DFT results

* tetragonal AlPt7 [P4/mmm]: PBEsol phonon-limited resistivity at 300 K along the best direction 20.17 μΩ cm, ratio of the highest to the lowest resistivity by direction 1.24, phonon-limited resistivity at 77 K by Ziman's formula 4.22 μΩ cm, rise of the phonon-limited resistivity with temperature at 300 K 0.35 % per K, Drude lifetime of the electrons at 300 K 8.8 fs, plasma energy in PBEsol 5.07 eV
* tetragonal Pd2Th [I4/mmm]: r²SCAN phonon-limited resistivity at 300 K along the best direction 7.18 μΩ cm, ratio of the highest to the lowest resistivity by direction 2.37, phonon-limited resistivity at 77 K by Ziman's formula in r2SCAN 1.82 μΩ cm, rise of the phonon-limited resistivity with temperature at 300 K in r2SCAN 0.34 % per K, Drude lifetime of the electrons at 300 K in r2SCAN 25.0 fs, plasma energy in r2SCAN 4.69 eV
* tetragonal Co2ZrB2 [I4/mmm]: PBEsol phonon-limited resistivity at 300 K along the best direction 4.88 μΩ cm, ratio of the highest to the lowest resistivity by direction 2.38, resistivity at 300 K of a square wire 8 nm wide 10.8 μΩ cm
* tetragonal PtMg [P4/mmm]: PBEsol phonon-limited resistivity at 300 K along the best direction 2.11 μΩ cm, ratio of the highest to the lowest resistivity by direction 1.39, phonon-limited resistivity at 77 K by Ziman's formula 0.49 μΩ cm, rise of the phonon-limited resistivity with temperature at 300 K 0.36 % per K, Drude lifetime of the electrons at 300 K 36.9 fs, plasma energy in PBEsol 7.16 eV
* Ni2BeSi [Fm-3m]: PBEsol phonon-limited resistivity at 300 K along the best direction 7.99 μΩ cm, ratio of the highest to the lowest resistivity by direction 1.00, resistivity at 300 K of a square wire 8 nm wide 17.7 μΩ cm
* cubic AlLa3Br3 [Pm-3m]: PBEsol phonon-limited resistivity at 300 K along the best direction 25.29 μΩ cm, ratio of the highest to the lowest resistivity by direction 1.00, phonon-limited resistivity at 77 K by Ziman's formula 4.38 μΩ cm, rise of the phonon-limited resistivity with temperature at 300 K 0.36 % per K, Drude lifetime of the electrons at 300 K 34.3 fs, plasma energy in PBEsol 2.37 eV
* hexagonal Be2Th3Si3H [P-62m]: PBEsol phonon-limited resistivity at 300 K along the best direction 56.23 μΩ cm, ratio of the highest to the lowest resistivity by direction 1.82, phonon-limited resistivity at 77 K by Ziman's formula 7.71 μΩ cm, rise of the phonon-limited resistivity with temperature at 300 K 0.399 % per K, Drude lifetime of the electrons at 300 K 14.1 fs, plasma energy in PBEsol 2.29 eV
* hexagonal Mo3WC4 [P-6m2]: PBEsol phonon-limited resistivity at 300 K along the best direction 7.93 μΩ cm, ratio of the highest to the lowest resistivity by direction 1.35, resistivity at 300 K of a square wire 8 nm wide 21.9 μΩ cm
* CaThH4 [P4/mmm]: PBEsol phonon-limited resistivity at 300 K along the best direction 11.11 μΩ cm, ratio of the highest to the lowest resistivity by direction 1.81, phonon-limited resistivity at 77 K by Ziman's formula 2.52 μΩ cm, rise of the phonon-limited resistivity with temperature at 300 K 0.43 % per K, Drude lifetime of the electrons at 300 K 22.9 fs, plasma energy in PBEsol 3.68 eV
* LaRh2B2 [I4/mmm]: PBEsol phonon-limited resistivity at 300 K along the best direction 12.45 μΩ cm, ratio of the highest to the lowest resistivity by direction 1.97, resistivity at 300 K of a square wire 8 nm wide 22.0 μΩ cm
* Y2MgSbPo2 [P-3m1]: PBEsol phonon-limited resistivity at 300 K along the best direction 30.26 μΩ cm, ratio of the highest to the lowest resistivity by direction 1.46, phonon-limited resistivity at 77 K by Ziman's formula 6.52 μΩ cm, rise of the phonon-limited resistivity with temperature at 300 K 0.35 % per K, Drude lifetime of the electrons at 300 K 18.1 fs, plasma energy in PBEsol 2.83 eV
* tetragonal IrTc2TaHf2 [P4/mmm]: PBEsol phonon-limited resistivity at 300 K along the best direction 10.19 μΩ cm, ratio of the highest to the lowest resistivity by direction 1.24, phonon-limited resistivity at 77 K by Ziman's formula 1.68 μΩ cm, rise of the phonon-limited resistivity with temperature at 300 K 0.362 % per K, Drude lifetime of the electrons at 300 K 24.6 fs, plasma energy in PBEsol 4.28 eV
* hexagonal Ti4AlN3 [P-6m2]: r²SCAN phonon-limited resistivity at 300 K along the best direction 35.68 μΩ cm, ratio of the highest to the lowest resistivity by direction 2.09, phonon-limited resistivity at 77 K by Ziman's formula in r2SCAN 2.13 μΩ cm, rise of the phonon-limited resistivity with temperature at 300 K in r2SCAN 0.477 % per K, Drude lifetime of the electrons at 300 K in r2SCAN 41.5 fs, plasma energy in r2SCAN 1.65 eV
* trigonal BePt3Li2 [P-3m1]: r²SCAN phonon-limited resistivity at 300 K along the best direction 4.71 μΩ cm, ratio of the highest to the lowest resistivity by direction 5.39, phonon-limited resistivity at 77 K by Ziman's formula in r2SCAN 1.13 μΩ cm, rise of the phonon-limited resistivity with temperature at 300 K in r2SCAN 0.366 % per K, Drude lifetime of the electrons at 300 K in r2SCAN 17.0 fs, plasma energy in r2SCAN 6.67 eV
* tetragonal LiSb [P4/mmm]: r²SCAN phonon-limited resistivity at 300 K along the best direction 11.80 μΩ cm, ratio of the highest to the lowest resistivity by direction 2.57, phonon-limited resistivity at 77 K by Ziman's formula in r2SCAN 3.16 μΩ cm, rise of the phonon-limited resistivity with temperature at 300 K in r2SCAN 0.34 % per K, Drude lifetime of the electrons at 300 K in r2SCAN 4.5 fs, plasma energy in r2SCAN 8.57 eV
* tetragonal Al4Ru3Li [P4/mmm]: r²SCAN phonon-limited resistivity at 300 K along the best direction 11.72 μΩ cm, ratio of the highest to the lowest resistivity by direction 3.67, phonon-limited resistivity at 77 K by Ziman's formula in r2SCAN 1.94 μΩ cm, rise of the phonon-limited resistivity with temperature at 300 K in r2SCAN 0.382 % per K, Drude lifetime of the electrons at 300 K in r2SCAN 12.6 fs, plasma energy in r2SCAN 5.01 eV
* tetragonal PtBaGe3 [I4mm]: PBEsol phonon-limited resistivity at 300 K along the best direction 16.91 μΩ cm, ratio of the highest to the lowest resistivity by direction 1.50, phonon-limited resistivity at 77 K by Ziman's formula 3.24 μΩ cm, rise of the phonon-limited resistivity with temperature at 300 K 0.36 % per K, Drude lifetime of the electrons at 300 K 12.3 fs, plasma energy in PBEsol 4.58 eV
* tetragonal Al2CoMn [P4/mmm]: PBEsol phonon-limited resistivity at 300 K along the best direction 9.05 μΩ cm, mean spin polarisation of a current that phonons alone scatter 42 %, size of the mean spin polarisation of a current that phonons alone scatter 42 %, largest spin polarisation along any direction of a current that phonons alone scatter 47 %
* orthorhombic AlYSi [Cmcm]: PBEsol phonon-limited resistivity at 300 K along the best direction 12.37 μΩ cm, ratio of the highest to the lowest resistivity by direction 2.42, phonon-limited resistivity at 77 K by Ziman's formula 1.81 μΩ cm, rise of the phonon-limited resistivity with temperature at 300 K 0.39 % per K, Drude lifetime of the electrons at 300 K 16.6 fs, plasma energy in PBEsol 4.19 eV
* antiperovskite AlSc3N: PBEsol phonon-limited resistivity at 300 K along the best direction 20.22 μΩ cm, ratio of the highest to the lowest resistivity by direction 1.00, phonon-limited resistivity at 77 K by Ziman's formula 1.55 μΩ cm, rise of the phonon-limited resistivity with temperature at 300 K 0.42 % per K, Drude lifetime of the electrons at 300 K 25.6 fs, plasma energy in PBEsol 3.08 eV
* H-phase AlTi2C: PBEsol phonon-limited resistivity at 300 K along the best direction 8.47 μΩ cm, ratio of the highest to the lowest resistivity by direction 4.04, phonon-limited resistivity at 77 K by Ziman's formula 0.68 μΩ cm, rise of the phonon-limited resistivity with temperature at 300 K 0.45 % per K, Drude lifetime of the electrons at 300 K 29.8 fs, plasma energy in PBEsol 3.81 eV
* LiIrPtIn4 [P4/mmm]: PBEsol phonon-limited resistivity at 300 K along the best direction 9.17 μΩ cm, ratio of the highest to the lowest resistivity by direction 1.05, phonon-limited resistivity at 77 K by Ziman's formula 1.89 μΩ cm, rise of the phonon-limited resistivity with temperature at 300 K 0.35 % per K, Drude lifetime of the electrons at 300 K 11.2 fs, plasma energy in PBEsol 6.83 eV
* hexagonal Cd2Ba2I [P6_3/mmc]: PBEsol phonon-limited resistivity at 300 K along the best direction 35.40 μΩ cm, ratio of the highest to the lowest resistivity by direction 37.11, phonon-limited resistivity at 77 K by Ziman's formula 11.85 μΩ cm, rise of the phonon-limited resistivity with temperature at 300 K 0.34 % per K, Drude lifetime of the electrons at 300 K 13.2 fs, plasma energy in PBEsol 2.66 eV
* Li2NiN [P-3m1]: PBEsol phonon-limited resistivity at 300 K along the best direction 1.53 μΩ cm, ratio of the highest to the lowest resistivity by direction 18.74, phonon-limited resistivity at 77 K by Ziman's formula 0.47 μΩ cm, rise of the phonon-limited resistivity with temperature at 300 K 0.43 % per K, Drude lifetime of the electrons at 300 K 49.5 fs, plasma energy in PBEsol 4.89 eV
* tetragonal Zr2SiSb3 [P-4m2]: PBEsol phonon-limited resistivity at 300 K along the best direction 19.59 μΩ cm, ratio of the highest to the lowest resistivity by direction 4.99, phonon-limited resistivity at 77 K by Ziman's formula 4.06 μΩ cm, rise of the phonon-limited resistivity with temperature at 300 K 0.37 % per K, Drude lifetime of the electrons at 300 K 16.3 fs, plasma energy in PBEsol 3.35 eV
* trigonal Sn2AuCu [P-3m1]: r²SCAN phonon-limited resistivity at 300 K along the best direction 7.25 μΩ cm, ratio of the highest to the lowest resistivity by direction 1.45, phonon-limited resistivity at 77 K by Ziman's formula in r2SCAN 1.71 μΩ cm, rise of the phonon-limited resistivity with temperature at 300 K in r2SCAN 0.343 % per K, Drude lifetime of the electrons at 300 K in r2SCAN 10.0 fs, plasma energy in r2SCAN 7.80 eV
* LaGa2 [P6/mmm]: r²SCAN phonon-limited resistivity at 300 K along the best direction 44.23 μΩ cm, ratio of the highest to the lowest resistivity by direction 2.09, phonon-limited resistivity at 77 K by Ziman's formula in r2SCAN 11.33 μΩ cm, rise of the phonon-limited resistivity with temperature at 300 K in r2SCAN 0.344 % per K, Drude lifetime of the electrons at 300 K in r2SCAN 6.2 fs, plasma energy in r2SCAN 3.84 eV
* Th3C2N [P-3m1]: PBEsol phonon-limited resistivity at 300 K along the best direction 43.42 μΩ cm, ratio of the highest to the lowest resistivity by direction 1.24, phonon-limited resistivity at 77 K by Ziman's formula 3.90 μΩ cm, rise of the phonon-limited resistivity with temperature at 300 K 0.41 % per K, Drude lifetime of the electrons at 300 K 5.8 fs, plasma energy in PBEsol 4.27 eV
* orthorhombic Nb3B4 [Immm]: r²SCAN phonon-limited resistivity at 300 K along the best direction 8.09 μΩ cm, ratio of the highest to the lowest resistivity by direction 1.42, phonon-limited resistivity at 77 K by Ziman's formula in r2SCAN 0.66 μΩ cm, rise of the phonon-limited resistivity with temperature at 300 K in r2SCAN 0.461 % per K, Drude lifetime of the electrons at 300 K in r2SCAN 14.6 fs, plasma energy in r2SCAN 5.83 eV
* cubic GaMg2Li [Fm-3m]: PBEsol phonon-limited resistivity at 300 K along the best direction 24.97 μΩ cm, ratio of the highest to the lowest resistivity by direction 1.00, phonon-limited resistivity at 77 K by Ziman's formula 4.38 μΩ cm, rise of the phonon-limited resistivity with temperature at 300 K 0.36 % per K, Drude lifetime of the electrons at 300 K 10.6 fs, plasma energy in PBEsol 4.30 eV
* CrB-type ScSi [Cmcm]: r²SCAN phonon-limited resistivity at 300 K along the best direction 8.78 μΩ cm, ratio of the highest to the lowest resistivity by direction 5.43, phonon-limited resistivity at 77 K by Ziman's formula in r2SCAN 1.44 μΩ cm, rise of the phonon-limited resistivity with temperature at 300 K in r2SCAN 0.41 % per K, Drude lifetime of the electrons at 300 K in r2SCAN 17.0 fs, plasma energy in r2SCAN 4.01 eV
* hexagonal Sn2CuNi [P6_3/mmc]: r²SCAN phonon-limited resistivity at 300 K along the best direction 6.88 μΩ cm, ratio of the highest to the lowest resistivity by direction 2.07, phonon-limited resistivity at 77 K by Ziman's formula in r2SCAN 1.40 μΩ cm, rise of the phonon-limited resistivity with temperature at 300 K in r2SCAN 0.36 % per K, Drude lifetime of the electrons at 300 K in r2SCAN 19.3 fs, plasma energy in r2SCAN 5.52 eV